Calculations on AlIn2BiSe6 (space group C2/c) with r²SCAN+rVV10 yield an elastic stiffness constant C44 of 4.1 GPa, an elastic stiffness constant C55 of 14.1 GPa, an elastic stiffness constant C66 of 10.6 GPa, an elastic stiffness constant C15 of -3.4 GPa, an elastic stiffness constant C25 of -2.9 GPa and an elastic stiffness constant C35 of -5.0 GPa. With r²SCAN, we obtain for AlIrV6 (space group Pm-3) an elastic stiffness constant C11 of 379 GPa, an elastic stiffness constant C12 of 133 GPa and an elastic stiffness constant C44 of 85.0 GPa. Calculations on Y2Mg3Au2 (space group C2/m) with r²SCAN yield an elastic stiffness constant C44 of 48.7 GPa, an elastic stiffness constant C55 of 25.6 GPa, an elastic stiffness constant C66 of 45.3 GPa, an elastic stiffness constant C15 of -2.3 GPa, an elastic stiffness constant C25 of -0.7 GPa and an elastic stiffness constant C35 of 6.5 GPa. With r²SCAN, we obtain for Ti5Re24 (space group I-43m) an elastic stiffness constant C11 of 490 GPa, an elastic stiffness constant C12 of 250 GPa and an elastic stiffness constant C44 of 87.8 GPa. With r²SCAN, we obtain for Ca6Ir7Al16 (space group Fm-3m) an elastic stiffness constant C11 of 217 GPa, an elastic stiffness constant C12 of 78.1 GPa and an elastic stiffness constant C44 of 82.1 GPa. With r²SCAN+U, we obtain for stillwellite (CeSiBO5) (space group P31) an elastic stiffness constant C15 of 1.6 GPa. With r²SCAN, we obtain for InCaGe (space group C2/m) an elastic stiffness constant C44 of 30.4 GPa, an elastic stiffness constant C55 of 29.0 GPa, an elastic stiffness constant C66 of 12.3 GPa, an elastic stiffness constant C15 of -4.2 GPa, an elastic stiffness constant C25 of 4.0 GPa and an elastic stiffness constant C35 of -5.2 GPa. Calculations on NbLaSi3 (space group P63/mmc) with r²SCAN yield an elastic stiffness constant C11 of 240 GPa, an elastic stiffness constant C12 of 79.1 GPa, an elastic stiffness constant C13 of 59.5 GPa, an elastic stiffness constant C33 of 211 GPa and an elastic stiffness constant C44 of 77.3 GPa. Calculations on ordered Ga0.2Al0.8Sb (space group Imm2) with r²SCAN+rVV10 yield an elastic stiffness constant C44 of 41.7 GPa, an elastic stiffness constant C55 of 41.8 GPa and an elastic stiffness constant C66 of 22.8 GPa. With r²SCAN, we obtain for InMnCu2S4 (space group I-42m) an elastic stiffness constant C11 of 87.9 GPa, an elastic stiffness constant C12 of 66.2 GPa, an elastic stiffness constant C13 of 63.3 GPa, an elastic stiffness constant C33 of 85.9 GPa, an elastic stiffness constant C44 of 28.6 GPa and an elastic stiffness constant C66 of 34.5 GPa. Calculations on manganese phosphorus triselenide (MnPSe3) (space group C2/m) with r²SCAN+rVV10 yield an elastic stiffness constant C11 of 92.8 GPa, an elastic stiffness constant C12 of 29.0 GPa, an elastic stiffness constant C13 of 6.6 GPa, an elastic stiffness constant C22 of 93.2 GPa, an elastic stiffness constant C23 of 7.6 GPa and an elastic stiffness constant C33 of 32.9 GPa. With r²SCAN+rVV10, we obtain for Sc2SrSe4 (space group Pnma) an elastic stiffness constant C11 of 110 GPa, an elastic stiffness constant C12 of 34.3 GPa, an elastic stiffness constant C13 of 41.7 GPa, an elastic stiffness constant C22 of 120 GPa, an elastic stiffness constant C23 of 43.9 GPa and an elastic stiffness constant C33 of 118 GPa. With r²SCAN+U, we obtain for Zn9Mn3P8O32 (space group P-1) an elastic stiffness constant C44 of 22.1 GPa, an elastic stiffness constant C55 of 28.2 GPa, an elastic stiffness constant C66 of 26.9 GPa, an elastic stiffness constant C14 of -9.8 GPa, an elastic stiffness constant C15 of 2.4 GPa and an elastic stiffness constant C16 of 4.8 GPa. Calculations on Y6PtI10 (space group P-1) with r²SCAN+rVV10 yield an elastic stiffness constant C11 of 45.1 GPa, an elastic stiffness constant C12 of 10.1 GPa, an elastic stiffness constant C13 of 9.9 GPa, an elastic stiffness constant C22 of 49.8 GPa, an elastic stiffness constant C23 of 10.9 GPa and an elastic stiffness constant C33 of 43.8 GPa. Calculations on K3SiSe3 (space group C2/m) with r²SCAN+rVV10 yield an elastic stiffness constant C46 of -1.9 GPa. Calculations on NaErS2O8 (space group P21/m) with r²SCAN yield an elastic stiffness constant C46 of 12.5 GPa. Calculations on Ag5La6 (space group Immm) with r²SCAN yield an elastic stiffness constant C11 of 46.8 GPa, an elastic stiffness constant C12 of 35.5 GPa, an elastic stiffness constant C13 of 21.3 GPa, an elastic stiffness constant C22 of 59.2 GPa, an elastic stiffness constant C23 of 35.0 GPa and an elastic stiffness constant C33 of 60.2 GPa. Calculations on SnRhSr (space group P4/nmm) with r²SCAN yield an elastic stiffness constant C11 of 100 GPa, an elastic stiffness constant C12 of 30.8 GPa, an elastic stiffness constant C13 of 36.3 GPa, an elastic stiffness constant C33 of 64.5 GPa, an elastic stiffness constant C44 of 23.9 GPa and an elastic stiffness constant C66 of 34.3 GPa. Calculations on Y2Fe2B2C (space group C2/m) with r²SCAN yield an elastic stiffness constant C44 of 59.5 GPa, an elastic stiffness constant C55 of 84.6 GPa, an elastic stiffness constant C66 of 81.6 GPa, an elastic stiffness constant C15 of 1.1 GPa, an elastic stiffness constant C25 of 17.5 GPa and an elastic stiffness constant C35 of -30.5 GPa. Calculations on C26H22Bi2Br6S4 (space group P-1) with r²SCAN+rVV10 yield an elastic stiffness constant C45 of 3.6 GPa, an elastic stiffness constant C46 of 2.3 GPa and an elastic stiffness constant C56 of 8.0 GPa. Calculations on Fe2Na4O5 (space group P21/c) with r²SCAN+U yield an elastic stiffness constant C11 of 106 GPa, an elastic stiffness constant C12 of 49.1 GPa, an elastic stiffness constant C13 of 46.7 GPa, an elastic stiffness constant C22 of 111 GPa, an elastic stiffness constant C23 of 35.9 GPa and an elastic stiffness constant C33 of 106 GPa. Calculations on Pt3Cu2Al (space group Cmmm) with r²SCAN yield an elastic stiffness constant C11 of 298 GPa, an elastic stiffness constant C12 of 166 GPa, an elastic stiffness constant C13 of 190 GPa, an elastic stiffness constant C22 of 298 GPa, an elastic stiffness constant C23 of 187 GPa and an elastic stiffness constant C33 of 236 GPa. Calculations on AgRhCa (space group Imma) with r²SCAN yield an elastic stiffness constant C44 of 49.5 GPa, an elastic stiffness constant C55 of 52.5 GPa and an elastic stiffness constant C66 of 31.0 GPa. With r²SCAN, we obtain for Al3PtZr3 (space group Cmcm) an elastic stiffness constant C44 of 86.7 GPa, an elastic stiffness constant C55 of 107 GPa and an elastic stiffness constant C66 of 73.8 GPa.